Simulation summary

When a surface C atom (bonded to 3 H, and to C of the adsorbate; 0.1 Å below the adsorbate-free surface's top heavy atom) beside reacted COS (turned into C2H3OS (with CH3 from the slab, on Si)) on (101) face of alpha-cristobalite SiO2 with 2.4 O-bound trimethylsilyl groups and 2.4 OH groups per square nanometre (coverage 0.61 per nm²) is calculated with r²SCAN on r²SCAN+rVV10 geometries (remark: one of several forms of this termination; other products may be lower), the Q_Bader of C (ground state) is 0.04 e and the atoms-in-molecules (AIM) charge on C with the core vacancy present and its charge counted is -1.11 e.